Simulation summary

HgBa2CuO4 (P4/mmm, #123), uniaxial strain ∥ [100]: +0.5% | PBEsol | length of lattice vector c: 9.565 Å | density ρ: 6.990 g/cm^3 | mean nearest-neighbour distance: 2.139 Å | shortest center-to-vertex distance in the Ba coordination polyhedron: 2.697 Å | longest Ba–X distance (X = first-shell neighbor): 2.887 Å [observed: unstrained HgBa2CuO4 (tetragonal, P4/mmm): c = 9.509 Å (oxygen content 4+delta)]
Cs6NiCdO2 (P-6m2, #187), -1.5% (10-10) biaxial strain | PBE | length of lattice vector c: 7.184 Å | density ρ: 3.802 g/cm^3 | mean nearest-neighbour distance: 3.102 Å | shortest center-to-vertex distance in the Cs coordination polyhedron: 2.826 Å | longest Cs–X distance (X = first-shell neighbor): 2.861 Å | relative change in the (10-10) interplanar spacing: 1.032 %